Ge dangling bond (backed by three O) with added NH2 near the interface of GeO2 on Ge(001), 3.6 Å into the a-GeO2 from interface 2 by DFT (r2SCAN) (remark: one site in one model; a nearby site is lower; a lower state of another sort isn't counted; the site was built around H, so may be tight; a lower structure may be missing; not checked against measurements) → binding energy (positive if bound) relative to a free NH2 radical (charge 0 before and after) 3.56 eV, binding energy (positive if bound) relative to a free NH2 radical (Fermi level at the VBM of Ge) 3.56 eV, binding energy (positive if bound) relative to a free NH2 radical (Fermi level at mid-gap of Ge) 3.56 eV, binding energy (positive if bound) relative to a free NH2 radical (Fermi level at the CBM of Ge) 3.56 eV
a Ga dangling bond (backed by three N) with added NH2 near the interface of Si3N4 on the polar faces of Al0.25Ga0.75N, 0.6 Å into the Al0.25Ga0.75N from interface 1, the metal face, (0001), of Al0.25Ga0.75N against Si3N4 by HISS (remark: one site in one model; the site was built around H, so may be tight; a lower structure may be missing; the passivant also bonds to other atoms; its depth differs with its charge; not checked against measurements) → binding energy (positive if bound) relative to a free NH2 radical (charge 0 before and after) 4.74 eV, binding energy (positive if bound) relative to a free NH2 radical (Fermi level at mid-gap of Al0.25Ga0.75N) 3.67 eV
near-interface Ga dangling bond (N3 backbonds) + NH2, SiO2 on polar GaN, 0.6 Å into the GaN from its (0001) gallium-face interface with SiO2 (interface 1) by HISS (remark: one site in one model; the site was built around H, so may be tight; a lower structure may be missing; the passivant also bonds to other atoms; its depth differs with its charge; not checked against measurements) → binding energy (positive if bound) relative to a free NH2 radical (charge +1 before and after) 1.11 eV, binding energy (positive if bound) relative to a free NH2 radical (charge 0 before and after) 3.87 eV, binding energy (positive if bound) relative to a free NH2 radical (Fermi level at the VBM of GaN) 2.57 eV, binding energy (positive if bound) relative to a free NH2 radical (Fermi level at mid-gap of GaN) 2.48 eV, binding energy (positive if bound) relative to a free NH2 radical (Fermi level at the CBM of GaN) 3.87 eV
a Si dangling bond (backed by two C and one N) with added NH2 near the interface of nitrided SiO2 on 4H-SiC(11-20), 0.7 Å into the 4H-SiC from interface 2 by HISS (remark: one site in one model; the site was built around H, so may be tight; a lower structure may be missing; its depth differs with its charge; not checked against measurements) → binding energy (positive if bound) relative to a free NH2 radical (charge 0 before and after) 4.37 eV, binding energy (positive if bound) relative to a free NH2 radical (Fermi level at the VBM of 4H-SiC) 2.71 eV, binding energy (positive if bound) relative to a free NH2 radical (Fermi level at mid-gap of 4H-SiC) 4.37 eV, binding energy (positive if bound) relative to a free NH2 radical (Fermi level at the CBM of 4H-SiC) 3.93 eV